We ran PBEsol on HSE06 geometries on the point defect N_Ga in hexagonal GaN (charge -2, spin 1, about C1 symmetry, nucleus: Ga with 4 N at 1.93 to 1.96 Å, 5.55 Å from the atom with the most spin) (remark: the state is in doubt; the ground state is unsure) and found that its nuclear quadrupole coupling constant (NQCC) of gallium-69 is -4.45 MHz and its atomic spin population (Voronoi partitioning) is 0.004 electrons.

We ran HSE06 hybrid DFT on the point defect Mo_Ga in monoclinic Ga2O3 (charge 0, spin 3/2, on the Ga site with 6 O at a mean 2.00 Å, about Cs symmetry, nucleus: Ga with 4 O at 1.82 to 1.86 Å, 3.37 Å from the atom with the most spin, mean of 2 alike) and found that its nuclear quadrupole coupling constant (NQCC) of gallium-69 is 14.4 MHz, its quadrupolar asymmetry parameter ηQ is 0.82, its atomic spin population (Voronoi partitioning) is 0.005 electrons, its atomic s spin population ρs (PAW sphere) is 0.003 electrons, its integrated p spin density inside the atomic PAW sphere is 0.003 electrons and its d-orbital spin population in the atom's PAW sphere is 0.001 electrons.